Formula, Symmetry, System, Functional, Remark, Result
Ca4TiN4, P-1, -, r²SCAN, -, energy of formation -1.4 eV/atom
monoclinic TiWSiGe3, No. 5, -, LDA, doubtful: it includes the strain energy of another functional's geometry, energy of formation -0.3 eV/atom
trigonal Rh3MgIn2 intermetallic, No. 164, -, PBEsol+DMFT, -, largest lasting moment of a d shell in the paramagnet 0.045 μB; largest instantaneous moment of a d shell 1.110 μB; mass enhancement of the quasiparticles 1.129
zircon-type ZrSiO4, -, (110)-plane biaxial strain: +3%, rigid-ion Morse (force field), -, "energy relative to the unstrained cell 20.18 meV/atom; mean in-plane stress, positive in tension 9.502 GPa"
tetragonal BaFeRhP2 (barium iron rhodium phosphide), No. 119, -, PET-OMat-S (machine-learned potential), -, shear modulus (Hill average) 47.30 GPa; Young's modulus (Hill average) 118.1 GPa; elastic constant C11 173.8 GPa; elastic constant C12 58.69 GPa; elastic constant C13 41.92 GPa; elastic constant C33 101.0 GPa
tetragonal SrPb2Bi intermetallic, No. 123, (110)-plane biaxial strain: -1.6%, PBEsol, -, "density of states within about 0.2 eV of the Fermi level 0.569 states/eV per atom; mean Fermi velocity 6.173 10⁵ m/s; energy relative to the unstrained cell 3.757 meV/atom; mean in-plane stress, positive in tension -1.246 GPa"
MgCdSSe, R3m, -1.5% biaxial strain in the (0001) plane, HSE06, -, calculated band gap 2.3 eV
cubic NbCo2Cu intermetallic, No. 225, (001)-plane biaxial strain: -1.5%, HSE06, without LO-TO splitting, top optical phonon 261 cm-1
monoclinic Sr2PdSn3 intermetallic, No. 8, -, rev-vdW-DF2, -, calculated band gap 0.0 eV
trigonal BeCd2SeTe2, No. 156, -, PET-OMAD-S (machine-learned potential), -, lowest optical phonon at the zone centre (negative if imaginary) 12.96 cm⁻¹
MgLa4Cu, P4/mmm, -, PET-MAD-S 1.6 (machine-learned potential), doubtful: it relaxed to a cell whose proportions differ from the given one's by over 8%, elastic constant C44 19.59 GPa; Poisson's ratio (Hill average) 0.359; longitudinal speed of sound in a polycrystal 2.748 km/s; transverse speed of sound in a polycrystal 1.289 km/s; elastic Debye temperature 138.1 K
cubic MgPd2Al intermetallic, No. 225, -, r²SCAN, -, phonon-limited resistivity at 300 K 5 μΩ cm
TiSeTe, P3m1, on the lattice of MnSeTe, r²SCAN+rVV10, -, density of states within about 0.2 eV of the Fermi level 0.386 states/eV per atom; mean Fermi velocity 2.630 10⁵ m/s
monoclinic Mg3O2Se, No. 9, -, SevenNet-l3i5 (machine-learned potential), -, elastic Debye temperature 370.6 K
BaAs, P-6m2, -, r²SCAN, -, volume 37 Å³/atom
monoclinic ordered Cd0.75Zn0.25Se0.75Te0.25, No. 8, at 4.5 gigapascals, Stillinger-Weber (force field), without LO-TO splitting, top optical phonon 317 cm-1